amorphous In-Zn-O with In:Zn = 5:1, O atom (bonded to 4 In; 3.61 Å from the defect) at interstitial H (charge -1; as a hydroxyl; nearest metals In at 2.4 Å, In at 2.7 Å, In at 2.8 Å, In at 2.8 Å and Zn at 3.2 Å) by r2SCAN (remark: such values missed their lab check; a learned potential made the glass; it may ionize in a larger cell; metals trap two of the electrons, and in HSE06 such forms are almost never as stable as charge +1; includes a lasting rearrangement of the glass) → ¹⁷O quadrupolar coupling constant C_Q -3.64 MHz, EFG asymmetry parameter η 0.60
aluminum nitride, K substitutional on Al, charge -2, atom: N with 3 Al at 1.79 to 1.80 Å and 1 K at 2.37 Å, 2.4 Å from the defect by r2SCAN → N Bader charge q (ground state) -2.31 e, N Bader charge variation ΔQ with respect to the perfect lattice 0.09 e
gaseous MoF3Cl3, name: trichlorotrifluoromolybdenum by binary-encounter-Bethe (BEB) theory on G0W0 levels//ωB97X-D3(BJ) (remark: not checked against measurements) → σ_ion (total, electron impact, 12 eV) 0.0231 Å², σ_ion (total, electron impact, 15 eV) 1.37 Å², σ_ion (total, electron impact, 20 eV) 4.96 Å², σ_ion (total, electron impact, 30 eV) 10.5 Å², σ_ion (total, electron impact, 50 eV) 15.6 Å², σ_ion (total, electron impact, 70 eV) 17.1 Å²
pentatitanium trisilicide (P63/mcm), Mg(i) migration by RPBE on r²SCAN geometries (remark: not checked against measurements) → diffusion barrier along [001] 1.05 eV, upper bound on the barrier to 3D long-range migration, E_m 3.40 eV, formation energy of the highest transition state for Mg migration, referenced to bulk Mg 3.73 eV
bare Cu(111) slab, C atom (bonded to 2 H and 2 C; one of 2 alike) of intact adsorbed trimethyl(pyrrolidino)silane, surface coverage 0.67 nm⁻² by r²SCAN on r²SCAN+rVV10 geometries → ground-state q_Bader(C) -0.03 e, Bader charge on C in the core-hole state, including the charge of the hole -1.08 e, adsorbate's uptake of Bader electrons in response to core ionisation (overstates the charge transfer) 0.33
amorphous In-Ga-O with In:Ga = 1:5, O atom (bonded to 3 Ga; 1.87 Å from the defect) at an O vacancy with one H 3.2 Å away (charge -1; as H on metal; the missing O was bonded to 3 Ga; the metals nearest to the vacant site are Ga at 1.6 Å, In at 1.8 Å, Ga at 2.1 Å, Ga at 3.1 Å and Ga at 3.4 Å) by LAK on r²SCAN geometries (remark: such values missed their lab check; a learned potential made the glass; metals trap two of the electrons, and in HSE06 such forms are almost never as stable as charge +1) → ¹⁷O quadrupolar coupling constant C_Q 5.27 MHz
short-circuited CoSi2(001)/Hf0.5Zr0.5O2(001)/CoSi2(001) capacitor with a ferroelectric Pca2_1 film and Si-terminated electrodes, 8 cation planes thick, ordered alloy, fluorite-type CoSi2 strained to fit the film, abrupt single-domain model, polarization counted from cubic fluorite, with 1/2 O removed for each outermost cation at its top interface, polarized toward the top interface by r²SCAN+rVV10 (remark: not checked against measurements) → mean out-of-plane polar shift between the cation and anion sublattices in the bulk 0.29 Å
hydroxylated (-111) surface of monoclinic ZrO2 with 4.5 bridging OH groups per nm², C atom (bonded to H and 2 C; one of 4 alike) of intact adsorbed benzotriazole, surface coverage 0.75 nm⁻² by r²SCAN ΔSCF on r²SCAN+rVV10 geometries (remark: its lab check passed, but had no case like this; at best metastable, as a reacted form is lower; a bond of the surface opens) → C 1s BE (vs. E_vac of the adsorbate-free surface, one-point calibration to experiment) 290.01 eV
boron nitride (F-43m), Mg interstitial at the perfect screw (0°) dislocation, b = 1/2⟨110⟩, ξ ∥ ⟨110⟩, lowest-energy core among those found, 10.2 Å of line per defect by r2SCAN (remark: not checked against measurements) → charge transition level ε(+1/0) at the dislocation core, relative to the bulk VBM 1.84 eV, charge transition level ε(0/-1) at the dislocation core, relative to the bulk VBM 3.15 eV, charge transition level ε(-1/-2) at the dislocation core, relative to the bulk VBM 3.38 eV, ε(+2/0) − E_VBM in the bulk 2.38 eV, ε(0/-2) − E_VBM in the bulk 4.20 eV
clean InN (10-10), neutral Sb atom on N's site, 1.61 nm² supercell by r²SCAN+rVV10 (remark: this method missed its lab check; includes a rearrangement of the surface) → ΔE_seg(L6→L3), negative for favourable segregation -0.52 eV
bare Co(0001) slab, surface Co atom (bonded to 9 Co, and to 3 C of the adsorbate; level with the adsorbate-free surface's top heavy atom) beside intact adsorbed Mo(C6H6)2, surface coverage 1.19 nm⁻² by r²SCAN ΔSCF on r²SCAN+rVV10 geometries (remark: its lab check passed, but had no case like this; partly dissociated, with a bond stretched by over 18%; about the mean of a spin-split line) → Co 2p3/2 chemical shift referenced to the substrate's own Co 2p3/2 line 0.04 eV, Co 2p3/2 XPS shift due to initial-state effects, measured from the substrate's own peak -0.01 eV, final-state contribution to the Co 2p3/2 core-level shift relative to the substrate peak 0.05 eV
a-InGaZnO4 surface at a coverage of 6.9 OH/nm², band of the bend of OH bonded to In and Zn (the higher in wavenumber of 2 such; one mode per cell) at the reacting site after the step O-H* + O-SiH2(NEt2)* → (O)2SiH2* + HNEt2 (earlier: SiH2(NEt2)2 binds at O-H and loses NEt2 as HNEt2), 1.2 nm² surface cell by rev-vdW-DF2 (remark: not checked against measurements; one small patch, and a learned potential made the glass; the product may have lower forms) → integrated IR absorption intensity per cell, polarised along the surface normal 0.4 km/mol
triniobium aluminide (Pm-3n), self-supporting film (orientation (100), thickness 1.5 nm), slab of 11 atomic layers ending in aluminum/niobium planes on both sides by PBEsol on rescaled r²SCAN geometries (remark: not checked against measurements) → energy per atom relative to the bulk crystal at 0 K (excess atoms referenced to Al metal) 0.300 eV/atom, E_excess/A_nominal at 0 K (surplus atoms vs. metallic Al) 2.08 J m⁻²
InMe3 adsorbed on GaAs(110), with one OH on each top Ga and one H on each top As, coverage 0.74 per nm², reacted: split into InC2H8O (with H2O from the surface, unbound) and CH3 (on Ga), 1 In-C bond opened by r²SCAN+rVV10 (remark: not checked against measurements; the surface is metastable, as it has a lower form; other products may be lower) → reactive adsorption energy from the gas (negative if exothermic) -1.81 eV
gaseous InCl2(hmds)⁻, doublet, anion of: (bis(trimethylsilyl)amido)dichloroindium by ωB97X-D3(BJ) → r(In-Cl) (center to ligand) 2.452 Å, d(In–N) 2.125 Å, angle Cl-In-Cl 104 °, minimum Cl-In-N angle 104 °, largest ∠Cl–In–N 110 °
an extra Pt atom in hydrogenated amorphous silicon nitride (SiN:H) with 20% H, charge -1, mean over cells' lowest sites by r2SCAN (remark: the glass is a bond-switching model; charge or spin leaves the guest in some cells) → Pt Bader charge -0.87 e, M_tot 1 μB
TS1 for Sc-N cleavage of Sc(OH)F(H2O)-NHSc(OH)2(H2O) (ScN cluster model) by HF + H3O⁺ in aqueous solution, 3 further explicit waters, etchant at 1 mol/L, its parts already together, a path on which the metal first binds the new group; at this point: Sc-F forms by ωB97M-V/SMD//B3LYP-D4 → Wiberg bond order between the central Sc and the leaving N 0.49, intrinsic atomic orbital partial charge on the central scandium atom 1.46 e, IAO partial charge of the leaving nitrogen atom -1.00 e, Sc-F WBO (bond being formed) 0.07
reaction Co(iPr-amd)2* → Co(CH3CH(CH3)NC(CH3)NC(CH3)CH3)(iPr-amd)* + H* on Co/Si-terminated CoSi(100) precovered with 1.9 N(CH3)2 per nm², 1.56 nm² cell, iPr-amd: N,N'-diisopropylacetamidinate by harmonic transition-state theory on r²SCAN+rVV10//rev-vdW-DF2 (remark: the same calculation in rev-vdW-DF2 missed its lab check on clean surfaces' barriers; the energy of spin polarization is rev-vdW-DF2's; close to its periodic image, so may depend on the cell's size; the barrier may be far too high, as the path may not begin at the reactant's lowest pose; the slab's lower magnetic state isn't used; may be too fast, as any rise to the separated fragments isn't counted; may be off by tenths of an eV, from the treatment of spin; may be bound too weakly, as this method favours another spin) → log10 k_fwd (s⁻¹) at 200 °C -6.5, log10 k_fwd (s⁻¹) at 300 °C -3.1, log10 k_fwd (s⁻¹) at 400 °C -0.7
amorphous 1:1:2 indium-gallium-zinc oxide, O atom (bonded to 1 In, 1 Ga and 2 Zn; 3.25 Å from the defect) at an O vacancy (charge 0; the missing O was bonded to 2 In and 2 Zn; nearest metals Zn at 1.6 Å, In at 1.9 Å, In at 2.4 Å, Zn at 2.6 Å and Ga at 3.3 Å) by HSE06 on r²SCAN geometries (remark: such values missed their lab check; a learned potential made the glass) → ¹⁷O quadrupolar coupling constant C_Q 2.16 MHz
B/P co-doped amorphous silica (3 B and 2 P per 14 Si, Si28B6P4O75 supercell), reaction P=O + H2 → P(H)-OH of one molecule with one P=O bond, at one 1.46 Å bond picked for a low transition state, with the attacked P bonded to O at 1.46, O at 1.55, O at 1.57 and O at 1.57 Å, and the double bond's O to 1 P by PBE0-D3(BJ) on r²SCAN+rVV10 geometries (remark: not checked against measurements; the glass is a bond-switching model) → ΔE(free molecule + empty glass → pre-reaction complex) 0.19 eV
sphalerite (zinc sulfide), Au substitutional on Zn, total magnetic moment 1 μB for q = 0 and 0 μB for q = -1 by HISS (remark: this method missed its lab check) → acceptor ionization energy (0/-) 1.19 eV, (0/-) level's depth below the conduction band minimum 2.73 eV [experimental value: ZnS (phase not stated): defect level above the valence band 1200 meV (for Au, acceptor)]
bixbyite indium oxide, Sn substitutional on In next to a Mg substitutional on In, charge +1, spin 1/2, on the In site with 6 O at a mean 2.18 Å and the In site with 6 O at a mean 2.19 Å, about C1 symmetry, nucleus: O with 1 Mg at 2.09 Å and 2 In at 2.29 Å, with the most spin by r²SCAN on HSE06 geometries → ¹⁷O quadrupolar coupling constant C_Q -10.9 MHz, spin density integrated over the atom's Voronoi cell 0.660 electrons
amorphous SiOCN with 11% H (modelled as Si40O40N18C10H14), reaction Si-N + HBr → Si-Br + H-N of one molecule with one Si-N bond, at one 1.69 Å bond picked for a low transition state, with the attacked Si bonded to 2 O and 2 N, and the leaving N to 1 H and 2 Si at angles of 117° and 135° to the bond by rev-vdW-DF2 on r²SCAN+rVV10 geometries (remark: the same calculation in r2SCAN+rVV10 missed its lab check on reaction energies; the glass is a bond-switching model; the attacked bond doesn't fully break) → energy change on reaction, starting from the free gas and the gas-free glass (negative when favoured) -0.35 eV
vapor-phase conversion of TaHI4 and BH3 into TaH2I3 and BH2I by exchange of ligands by PW6B95-D3(BJ)//ωB97X-D3(BJ) (remark: not checked against measurements) → ΔH_rxn at 298 K 64.8 kJ mol⁻¹
the aqueous oxidation of the Si-H bond of SiH(SiH3)(OH)-H (a cluster model of silicon) by H2O2, 3 further explicit waters, etchant at 1 mol/L, multistep oxidation by LC-ωPBE-D3(BJ)/SMD//B3LYP-D4 (remark: this method missed its lab check; in ωB97M-V/SMD it lies below a neighboring minimum, so is no barrier from that side) → G_rel of the Si–O bond-forming, H-transfer transition state TS1 (25 °C, zero at separated reactants) 73.4 kJ mol⁻¹
Si-O bond-breaking step in wet etching of low-k SiCOH (modeled by the Si(CH3)(OH)2-OSiH3 cluster) by HF in water, associative pathway, 4 additional explicit waters, etchant concentration 1 mol/L by ωB97M-V/SMD//B3LYP-D4 (remark: this method missed its lab check) → gas-phase electronic energy term in the Gibbs free energy barrier ΔG‡ at 25 °C -21.5 kJ mol⁻¹, continuum solvation contribution to the Gibbs energy of activation at 25 °C 20.2 kJ mol⁻¹, vibrational zero-point term in the activation Gibbs energy at T = 25 °C 11.7 kJ mol⁻¹, ΔH_therm contribution to ΔG‡(25 °C) -2.7 kJ mol⁻¹, entropic barrier −TΔS‡ at 25 °C 59.1 kJ mol⁻¹
Si dangling bond back-bonded to three C atoms near the SiO2/4H-SiC(11-20) interface, 0.8 Å into the 4H-SiC from interface 1, total charge 0, reaction: Si-H + H′2 → Si-H′ + HH′ by HISS (remark: one path at one site in one model; an end point may not be fully relaxed; the products have a lower arrangement; the same calculation in HSE06 missed its lab check) → energy of the final state with respect to the neutral passivated site alone and a free H2 molecule 0.17 eV
hydrogen-passivated Si(100)-2×1 surface with one H bonded to each dimer Si atom, reaction Si-H* + LaCp3 → Si-La(C5H5)2* + CpH (ligand exchange on a hydrogen-ended surface), cell area 1.18 nm² by r²SCAN+rVV10 → ZPE correction to the activation energy relative to the adsorbed state 0.05 eV, ΔZPE (separated reactants → transition state) 0.05 eV, ΔZPE of adsorption prior to reaction 0.00 eV, ZPE contribution to ΔE_rxn (separated products relative to separated reactants) 0.03 eV
amorphous-phase HfAl2O5, one Ar atom, lowest-energy interstitial site of one cell, centre 2.03 Å from the nearest pristine host atom, shortest contact with the host Ar···O 2.67 Å, static configuration by r²SCAN+rVV10 (remark: a learned potential made the glass; bonds of the glass change) → ω_harm of the guest (highest mode, fixed host) 240 cm^-1, 2nd highest guest harmonic frequency in the frozen-host approximation 220 cm^-1, 3rd highest harmonic frequency of the guest (host atoms fixed) 130 cm^-1
first transition state in the aqueous cleavage of the Si-O bond of Si(OH)3-OGe(OH)3 (a cluster model of SiGe's oxide) by F⁻ with NH4⁺, 3 further explicit waters, etchant at 1 mol/L, its parts already together, associative path; at this point: Si-F forms by B3LYP-D4/C-PCM → r(Si–O_leaving) 1.645 Å, absolute value of the imaginary frequency 164 cm^-1, incipient Si–F bond length 2.155 Å, angle between the forming bond and the leaving-group bond 85 °
α-Al2O3 (R-3c), Mg on Al's site next to Y on Al's site, charge +1, spin 1, about C1 symmetry, nucleus: O with 2 Al at 1.91 to 1.93 Å, 1 Mg at 2.00 Å, 1 Y at 2.12 Å and 1 O at 2.16 Å, 2.62 Å from the atom with the most spin by HSE06 → principal component of A(¹⁷O) with the smallest absolute value -10.2 MHz, principal component of A(¹⁷O) with the second-largest magnitude -12.3 MHz, oxygen-17 hyperfine interaction tensor eigenvalue farthest from zero -88.6 MHz, A_iso^core(¹⁷O) 22.1 MHz
hydroxylated hexagonal La2O3(0001), with 10.0 OH per nm², surface O atom (bonded to 2 La, and to Ta of the adsorbate; 0.1 Å below the adsorbate-free surface's top heavy atom) beside the adsorbed product of the step O-H* + Ta(NtBu)(NEt2)3 → O-Ta(NtBu)(NEt2)2* + HNEt2, coverage 0.83 per nm² by r²SCAN ΔSCF on r²SCAN+rVV10 geometries (remark: its lab check passed, but had no case like this; one of several forms of this termination; the surface is metastable, as it has a lower form; the product may have lower forms; a little less sure, as it converged slowly) → O 1s BE (vs. E_vac of the adsorbate-free surface, one-point calibration to experiment) 532.77 eV